Calculated properties

| Crystal | Case | Theory | Remark | Result |
|---|---|---|---|---|
| amorphous SiO2 surface with an OH density of 4.1 nm⁻² | reaction O-H* + Ru(EtCp)2 → O-Ru(EtCp)* + EtCpH (Ru(EtCp)2 = bis(ethylcyclopentadienyl)ruthenium) at a full inhibitor layer of butyl(dimethylamino)dimethylsilane (bound by SiMe2(nBu)(NMe2) + H* → SiC6H15* + C2H7N; 2.1 per nm²), 1.45 nm² periodic slab model | optB88-vdW//r²SCAN+rVV10 | not checked against measurements; an unconfirmed saddle; one patch of a glass that a learned potential made; the slab has a lower form | ETS − E(separated reactants) 1.49 eV; barrier height measured from the adsorbed state 2.47 eV |
| amorphous Al2O3 with 7.2 OH per nm² | reaction Mo(CO)6 → Mo(CO)5* + CO at a full inhibitor layer of butanoic acid (bound by nPrCOOH + OH* → C4H7O2* + H2O; 4.5 per nm²), 1.11 nm² cell | r²SCAN+rVV10 | not checked against measurements; a surface atom is drawn up, over an unknown barrier; from a constrained structure, not a true saddle; one patch of a glass that a learned potential made; the slab has a lower form | ETS − E(separated reactants) 4.42 eV; barrier height measured from the adsorbed state 4.93 eV |
| bare Ru(0001) surface | reaction [C4H9S]* + RuCp2 → C5H5* + [C4H9S]Ru(C5H5) (RuCp2 = bis(cyclopentadienyl)ruthenium) at a full inhibitor layer of butanethiol (bound by BuSH → C4H9S* + ½ H2; 5.7 per nm²), less one molecule per cell,, 1.57 nm² periodic slab model | rev-vdW-DF2//r²SCAN+rVV10 | not checked against measurements; includes a rearrangement of the surface; the top may be a constrained point on the way into the layer | ETS − E(separated reactants) 2.40 eV |
| a-Si3N4 with 4.3 NH2/nm² and 4.3 NH/nm² | reaction N-H* + Hf(MeCp)2Me(OMe) → N-Hf(MeCp)2Me* + MeOH (Hf(MeCp)2Me(OMe) = methoxo(methyl)bis(methylcyclopentadienyl)hafnium) at a full inhibitor layer of acetic acid (bound by AcOH + NH2* → C2H3O2* + NH3; 4.3 per nm²), 1.16 nm² periodic slab model | optB88-vdW//r²SCAN+rVV10 | not checked against measurements; a spectator ligand has slipped on or left its metal; its edge-sharing tetrahedra may be unusually reactive; one patch of a glass that a learned potential made; the slab has a lower form | ETS − E(separated reactants) 1.32 eV; barrier height measured from the adsorbed state 2.43 eV; change in transition-state energy due to the inhibitor (inhibited − uninhibited, most favorable site on each) 1.55 eV; ΔE, separated reactants → adsorbed products 0.91 eV; net reaction energy with reactants and products at infinite separation 1.75 eV |
| clean TiN(100) | reaction MoO2Cl2 → MoO2Cl* + Cl* at a full inhibitor layer of CF3COOH (bound by CF3COOH → C2O2F3* + ½ H2; 5.6 per nm²), 1.78 nm² periodic slab model | rev-vdW-DF2//r²SCAN+rVV10 | not checked against measurements; a higher saddle may lie on the way; its electronic state is in doubt | ETS − E(separated reactants) 3.08 eV; barrier height measured from the adsorbed state 3.28 eV; change in transition-state energy due to the inhibitor (inhibited − uninhibited, most favorable site on each) 6.33 eV |
| bare Mo(110) | reaction Ru(EtCp)2 → C14H17Ru* + H* (by C-H scission; Ru(EtCp)2 = bis(ethylcyclopentadienyl)ruthenium) at a full inhibitor layer of bis(dimethylamino)dimethylsilane (bound by SiMe2(NMe2)2 → SiC6H17N2* + ½ H2; 2.0 per nm²), 1.54 nm² cell | rev-vdW-DF2//r²SCAN+rVV10 | not checked against measurements; an unconfirmed saddle; the inhibitors move aside, over an unknown barrier | ETS − E(separated reactants) 0.47 eV; barrier height measured from the adsorbed state 1.15 eV; change in transition-state energy due to the inhibitor (inhibited − uninhibited, most favorable site on each) 3.17 eV |
| bare Cu(111) surface | reaction MoCl5 → MoCl4* + Cl* at a full inhibitor layer of 3-hexyne (bound by hexyne → C6H9* + ½ H2; 2.7 per nm²), less one molecule per cell,, 1.48 nm² periodic slab model | optB88-vdW//r²SCAN+rVV10 | not checked against measurements; an unconfirmed saddle; the inhibitors move aside, over an unknown barrier | ETS − E(separated reactants) -2.57 eV; barrier height measured from the adsorbed state 0.17 eV; change in transition-state energy due to the inhibitor (inhibited − uninhibited, most favorable site on each) -0.13 eV |
| clean Si(100)-p(2×2) with buckled dimers | reaction GeCl4 → GeCl3* + Cl*, 1.18 nm² periodic slab model | rev-vdW-DF2//r²SCAN+rVV10 | r2SCAN+rVV10 missed its lab check on barriers; a lower path may exist | ETS − E(separated reactants) -0.38 eV |
| organosilicate glass (SiCOH) with one methyl group to each Si (modelled as Si22C22O33H66) | reaction Si-CH3 + HF → Si-F + CH4 of one molecule with one Si-CH3 bond, at one 1.85 Å bond picked for a low product, with the attacked Si bonded to 3 O and 1 C, and the leaving C to 3 H and 1 Si at angles of 110°, 110° and 113° to the bond | r²SCAN on r²SCAN+rVV10 geometries | barely checked against measurements; the glass is a bond-switching model; probably about 0.2 eV too low, to judge by coupled cluster on molecules | barrier height ΔE‡ relative to the infinitely separated molecule and glass 1.64 eV; ΔE‡ relative to the molecule's lowest minimum beside the bond 1.86 eV |
| bare W(110) surface | reaction Zr(NMe2)4 → C8H23N4Zr* + H* (by C-H scission; Zr(NMe2)4 = tetrakis(dimethylamido)zirconium) at a full inhibitor layer of acetylacetone (enol) (bound by Hacac → C5H7O2* + ½ H2; 2.7 per nm²), less one molecule per cell,, 1.48 nm² periodic slab model | rev-vdW-DF2//r²SCAN+rVV10 | not checked against measurements | ETS − E(separated reactants) -0.32 eV; barrier height measured from the adsorbed state 0.26 eV; change in transition-state energy due to the inhibitor (inhibited − uninhibited, most favorable site on each) 2.89 eV; ΔE, separated reactants → adsorbed products -1.34 eV |
| bare (010) surface plane of NiSi (Pnma indexing, shortest cell edge along b) | reaction HfCl4 → HfCl3* + Cl* at a full inhibitor layer of butanethiol (bound by BuSH → C4H9S* + H*; 4.4 per nm²), 1.13 nm² periodic slab model | rev-vdW-DF2//r²SCAN+rVV10 | not checked against measurements; from a constrained structure, not a true saddle; the slab has a lower form | ETS − E(separated reactants) 0.43 eV; barrier height measured from the adsorbed state 0.98 eV; change in transition-state energy due to the inhibitor (inhibited − uninhibited, most favorable site on each) 1.74 eV |
| amorphous HfO2 with 6.7 OH per nm² | reaction O-[C3H7Cl2Si]* + HfCp(NMe2)3 → O-Hf(C5H5)(NMe2)2* + [C3H7Cl2Si]NMe2 (HfCp(NMe2)3 = (cyclopentadienyl)tris(dimethylamido)hafnium) at a full inhibitor layer of trichloro(propyl)silane (bound by Si(nPr)Cl3 + H* → SiC3H7Cl2* + HCl; 2.5 per nm²), 1.19 nm² cell | ωB97M-V//r²SCAN+rVV10 | not checked against measurements; from a constrained structure, not a true saddle; one patch of a glass that a learned potential made | ETS − E(separated reactants) 2.62 eV; barrier height measured from the adsorbed state 3.55 eV |
| amorphous TiO2 with 4.1 OH per nm² | reaction O-H* + MoO2Cl2 → O-MoO2Cl* + HCl at a full inhibitor layer of 3-hexyne (bound by hexyne + H* → C6H11*; 2.7 per nm²), 1.46 nm² cell | HSE06-D3(BJ)//r²SCAN+rVV10 | not checked against measurements; an unconfirmed saddle; one patch of a glass that a learned potential made | ETS − E(separated reactants) -0.73 eV; barrier height measured from the adsorbed state 0.07 eV; change in transition-state energy due to the inhibitor (inhibited − uninhibited, most favorable site on each) 0.33 eV |
| amorphous SiCN:H with a hydrogen content of 39 at.% (simulation cell Si36N22C28H54) | reaction Si-CH3 + H2O → Si-OH + CH4 of one molecule with one Si-CH3 bond, lowest value found among bonds of this type | r²SCAN+rVV10 | barely checked against measurements; the glass is a bond-switching model; probably about 0.2 eV too low, to judge by coupled cluster on molecules | barrier height ΔE‡ relative to the infinitely separated molecule and glass 1.33 eV |